NbMoS$_4$ (niobium molybdenum sulfide) (P$\bar{6}$m2, hexagonal), uniaxial strain ε = +1% along [1$\bar{1}$00] by GFN1-xTB (tight binding) -> DOS near E$_F$ (about ±0.2 eV) 0.749 states/eV per atom, energy difference ΔE with respect to the unstrained lattice 0.677 meV/atom, uniaxial stress (tension positive) 1.146 GPa
Ta$_2$Ir$_3$Cu$_3$ intermetallic (P$\bar{4}$m2, tetragonal), under 15 GPa pressure by PBE -> DOS near E$_F$ (about ±0.2 eV) 0.698 states/eV per atom
TiWC (titanium tungsten carbide) (P3m1, trigonal), under 2.5 GPa pressure by PBE -> DOS near E$_F$ (about ±0.2 eV) 0.323 states/eV per atom, average Fermi velocity 2.178 10⁵ m/s
HfNbCr2Mo4 (P4/mmm), on the lattice of HfNbW2Mo4 by AM05 (remark: doubtful: the average over energy may be far from the value at the Fermi level itself, and can even change the other way) -> DOS near E$_F$ (about ±0.2 eV) 0.753 states/eV per atom
AgCu$_2$Sn intermetallic (Amm2, orthorhombic) by PW91 -> DOS near E$_F$ (about ±0.2 eV) 0.258 states/eV per atom
ZrS (zirconium sulfide) (P6$_3$/mmc, hexagonal), lattice fixed to that of TiS by PBE -> DOS near E$_F$ (about ±0.2 eV) 0.426 states/eV per atom, average Fermi velocity 4.407 10⁵ m/s
Ti$_4$NbN$_5$ (titanium niobium nitride) (R$\bar{3}$m, rhombohedral) by r2SCAN -> DOS near E$_F$ (about ±0.2 eV) 0.398 states/eV per atom
TiBiFe2O6 (#146), +1.12% shear strain between [11-20] and [0001] by PBE (remark: not the ground state) -> DOS near E$_F$ (about ±0.2 eV) 0.565 states/eV per atom, spin polarization P close to the Fermi level -99.98 %, max. atomic spin moment m$_s$ 3.812 μ_B, energy difference ΔE with respect to the unstrained lattice 0.189 meV/atom, shearing stress 0.447 GPa
ordered NiGe$_{0.5}$Si$_{0.5}$ (Pmc2$_1$, orthorhombic), (001)-plane biaxial strain: +2.4%, cell clamped out of plane by LDA -> DOS near E$_F$ (about ±0.2 eV) 0.314 states/eV per atom
VNb$_2$TaC$_4$ (vanadium niobium tantalum carbide) (R3m, rhombohedral), uniaxial strain ε = +0.5% along [0001] by r2SCAN -> DOS near E$_F$ (about ±0.2 eV) 0.387 states/eV per atom
Ti$_2$VCN$_2$ (Imm2, orthorhombic) by PBE -> DOS near E$_F$ (about ±0.2 eV) 0.455 states/eV per atom
InBNP (P$\bar{6}$m2, hexagonal), lattice fixed to that of GaBNP by rSCAN -> DOS near E$_F$ (about ±0.2 eV) 0.329 states/eV per atom
trigonal VMoSSe3 (P3m1, #156) by rev-vdW-DF2 -> DOS near E$_F$ (about ±0.2 eV) 0.255 states/eV per atom, spin polarization P close to the Fermi level -20.18 %, max. atomic spin moment m$_s$ 0.818 μ_B
TiW4 (Fmmm), +0.8% biaxial strain in the (001) plane by PBE -> DOS near E$_F$ (about ±0.2 eV) 0.688 states/eV per atom, energy difference ΔE with respect to the unstrained lattice 3.025 meV/atom, average in-plane stress (σ$_{xx}$ + σ$_{yy}$)/2 (tensile > 0) 3.515 GPa
AuCo2Sn (P-6m2) by PBE -> DOS near E$_F$ (about ±0.2 eV) 1.082 states/eV per atom, average Fermi velocity 2.510 10⁵ m/s, spin polarization P close to the Fermi level -60.46 %, max. atomic spin moment m$_s$ 1.245 μ_B
alpha-Ta by LDA -> DOS near E$_F$ (about ±0.2 eV) 1.307 states/eV per atom, average Fermi velocity 6.236 10⁵ m/s